Simulation summary

r2SCAN predicts that Sc<sub>3</sub>CO<sub>2</sub> (space group Immm) (species: Ag O2) has an energy given off on taking up solid Ag of 0 eV per Ag atom, a first-step mass gain due to Ag uptake of 0.0 %, an energy liberated on incorporation of O<sub>2</sub> of 11.52 eV per molecule and a first-step O<sub>2</sub> uptake by mass of 4.5 %.